At the r2SCAN meta-GGA level, Sr on the Al site (Sr$_{\mathrm{Al}}$) in YAl$_3$N$_4$ (Cm) (alloy with ordered site occupancy, 2a crystallographic site with 4 adjacent nitrogen atoms, 1.96 Å away on average) shows a distance from the Sr atom to its nearest neighbour, N (charge 0) of 2.38 Å, a displacement of the Sr atom from the lattice site (charge 0) of 0.14 Å, a distance from the Sr atom to its nearest neighbour, N (charge -1) of 2.40 Å and a displacement of the Sr atom from the lattice site (charge -1) of 0.06 Å. According to r2SCAN meta-GGA, Sr on the Al site (Sr$_{\mathrm{Al}}$) in ordered Sc$_{0.125}$Al$_{0.875}$N (Cm) (alloy with ordered site occupancy, 2a crystallographic site with 4 adjacent nitrogen atoms, 1.91 Å away on average) (remark: this charge state isn't settled) has a distance from the Sr atom to its nearest neighbour, N (charge +2) of 2.29 Å, a displacement of the Sr atom from the lattice site (charge +2) of 0.12 Å, a distance from the Sr atom to its nearest neighbour, N (charge +1) of 2.29 Å and a displacement of the Sr atom from the lattice site (charge +1) of 0.16 Å.